Computed values

According to r2SCAN, MnAsO4 (manganese(III) arsenate) (space group P21/c) has a density of 4.47 g/cm³, an energy above competing phases of -3 meV/atom and a cohesive energy of 4.56 eV/atom. According to AMSET without the carriers' screening of phonons (r2SCAN's bands fitted to HSE06's, with spin-orbit coupling), ordered Mg0.5Zn0.5Te0.5Se0.5 (space group P3m1) (temperature: 900, bands: hse06, carriers: electrons, doping: 19) has a Seebeck coefficient with 10¹⁹ electrons per cm³ at 900 K by AMSET of -229 μV/K, a peak power factor with electrons at 900 K by AMSET of 6.1 μW/(cm K²), a peak power factor with electrons at 900 K by AMSET along the best axis of 6.4 μW/(cm K²), a ratio of the best axis's peak power factor with electrons at 900 K by AMSET to the worst axis's at that doping of 1.1 and a peak figure of merit with electrons at 900 K for an assumed lattice of 0.35. According to PBEsol with the coupling to phonons, Sr2Ag5Al5 (space group Pmmm) has a Sommerfeld coefficient γ of 15.64 mJ/(mol K²). According to r2SCAN, Ba5As3O (space group I4/mcm) has a shear modulus of 22 GPa and a Young's modulus of 53 GPa.